{"formula": "BeS4Sc2", "sg": "#227", "xc": "r2SCAN+rVV10", "compression modulus [GPa]": 89}
{"formula": "F6Mg2Zn", "sg": "#136", "xc": "r²SCAN", "volume per atom [Å3/atom]": 11.1}
{"formula": "WTeI", "sg": "F-43m", "xc": "r2SCAN+rVV10", "volume per atom [Å3/atom]": 27.0}
{"formula": "Al2Au2Ba2O5Sr", "sg": "#139", "xc": "r²SCAN", "volume per atom [Å3/atom]": 16.1}
{"formula": "Bi2Br2IPTe3", "sg": "#157", "xc": "HSE", "calculated energy gap [eV]": 1.39}
{"formula": "Ba7O6", "sg": "#164", "xc": "r2SCAN+rVV10", "magnetic moment per atom [μ_B/atom]": 0.00}
{"formula": "α-AgMgSb", "case": "(001) facet", "xc": "r²SCAN", "surface energy σ [J m⁻²]": 0.50}
{"formula": "NO15W6", "sg": "#8", "xc": "r²SCAN", "magnetic moment per atom [μ_B/atom]": 0.00}
{"formula": "Au3Bi4Y3", "sg": "#160", "xc": "r2SCAN+rVV10", "volume per atom [Å3/atom]": 27.2}
{"formula": "LaLuTi2O5S2", "sg": "I4mm", "xc": "r²SCAN", "magnetic moment per atom [μ_B/atom]": 0.00}
{"formula": "Mg4SSe3", "sg": "#160", "xc": "r2SCAN+rVV10", "ΔE_f [eV per atom]": -1.49}
{"formula": "CuLiO", "sg": "#142", "xc": "DD-r2SCANH with spin-orbit coupling", "DD-r2SCANH minimum direct gap minus fundamental gap [eV]": 0.41}
{"formula": "LiZnAlS3", "sg": "Cc", "xc": "r²SCAN", "high-frequency dielectric constant": 4.45, "lowest zone-center optical phonon frequency [1/cm]": 84, "highest Γ-point phonon frequency including LO–TO splitting [1/cm]": 526}
{"formula": "Ca2O4Sn", "sg": "#26", "xc": "HSE", "κ_L along the highest-κ_L direction (BTE, HSE06, 300 K) [W/m·K]": 7.24}
{"formula": "BaCu", "sg": "#194", "xc": "r2SCAN+rVV10", "crystallographic density D_x [g/cm3]": 4.79, "energy above the convex hull of competing phases [meV/atom]": -14, "E_coh [eV per atom]": 3.20, "electronic density of states at the Fermi level N(E_F) [per eV per atom]": 0.51}
{"formula": "As5La3Th2", "sg": "#139", "case": "spin-orbit: if heavy", "xc": "the Boltzmann equation for a metal (on r2SCAN's electron-phonon coupling, with PBEsol's spin-orbit correction)", "resistivity due to phonon scattering at room temperature, calculated with the r2SCAN functional and any correction for spin-orbit interaction [μΩ-cm]": 23.01, "r2SCAN electron-phonon resistivity at room temperature in the lowest-resistivity direction, including any SOC correction [μΩ-cm]": 21.70, "r2SCAN electrical resistivity anisotropy ratio (max/min, including any SOC correction)": 1.21, "r2SCAN electron mean free path at room temperature, including any spin-orbit correction [nm]": 10.7, "τ_Drude(300 K) [fs]": 15.7, "electrical resistivity of a square nanowire 8 nm wide at room temperature (r2SCAN, with any SOC correction) [μΩ-cm]": 46.2}
{"formula": "GeSbSe", "sg": "#12", "case": "(100) facet", "xc": "r2SCAN+rVV10", "surface energy σ [J m⁻²]": 0.19}
{"formula": "scheelite-type NaO4Re", "xc": "HSEsol", "calculated direct band gap [eV]": 5.30, "crystallographic density D_x [g/cm3]": 5.53, "energy above the convex hull of competing phases [meV/atom]": -181, "experimental value": "density 5.24 g/cm³"}
{"formula": "ZnSb2", "sg": "I4122", "xc": "r2SCAN+rVV10", "magnetic moment per atom [μ_B/atom]": 0.00}
{"formula": "Hf8S", "sg": "#189", "xc": "r²SCAN", "magnetic moment per atom [μ_B/atom]": 0.00}
{"formula": "Ni2Pt", "sg": "#71", "xc": "r²SCAN", "magnetic moment per atom [μ_B/atom]": 0.68}
{"formula": "SrCdOS", "sg": "P63mc", "xc": "r²SCAN", "rigidity modulus [GPa]": 27, "modulus of elasticity in tension [GPa]": 70}
{"formula": "Nb3O6Y", "sg": "#8", "xc": "r²SCAN", "magnetic moment per atom [μ_B/atom]": 0.00}
{"formula": "CdO5Ti2", "sg": "#63", "xc": "r²SCAN", "compression modulus [GPa]": 173}